Computed values

Formula; Symmetry; Method; Result
RuTeSe; P2_13, no. 198; DFT-r2SCAN; "Ru 4d orbital occupancy per atom 7.4; normalized first moment of the occupied Ru 4d projected density of states about the VBM -1.52 eV; Te 5s orbital occupancy per atom 1.7; normalized first moment of the occupied Te 5s projected density of states about the VBM -11.38 eV; Te 5p orbital occupancy per atom 3.8; normalized first moment of the occupied Te 5p projected density of states about the VBM -3.46 eV"
SrV2F6; P-31m, no. 162; GW (G0W0 from r²SCAN); "computed direct band gap 4.75 eV; computed E_gap with SO coupling 4.71 eV; renormalisation factor Z at the valence-band maximum 0.77; quasi-particle pole strength at the conduction band bottom 0.87"
Sr2Y2Bi2P; I4/mmm, no. 139; r²SCAN+rVV10; "Y 4d orbital occupancy per atom 2.1; Bi 6s orbital occupancy per atom 1.8; occupied Bi 6s band center relative to the Fermi level -11.29 eV; Bi 6p orbital occupancy per atom 4.4; occupied Bi 6p band center relative to the Fermi level -2.78 eV; P 3p orbital occupancy per atom 4.1"
KAuO; I4/mmm, no. 139; DFT-r2SCAN; "shortest Au–O distance 2.03 Å; shortest K–O distance 2.70 Å"
CsKCd2Cl6; Cmcm, no. 63; r²SCAN+rVV10; "Cl 3p orbital occupancy per atom 5.7; normalized first moment of the occupied Cl 3p projected density of states about the VBM -1.23 eV"
Pd3Zn8; C2/m, no. 12; DFT-r2SCAN; "single-crystal elastic constant C44 84.4 GPa; single-crystal elastic constant C55 45.6 GPa; single-crystal elastic constant C66 59.2 GPa; single-crystal elastic constant C15 -13.3 GPa; single-crystal elastic constant C25 -23.9 GPa; single-crystal elastic constant C35 27.6 GPa"
Pd3InSn2; P21/m; DFT-r2SCAN; formation energy from the elements -0.5 eV/atom
Ca2Ni3IrGa4; P-4m2; DFT-r2SCAN; "spectral width of the hyperbolic regime 0.00 eV; absorptive part ε_2 of the interband dielectric function averaged from 800 to 2500 nm 46"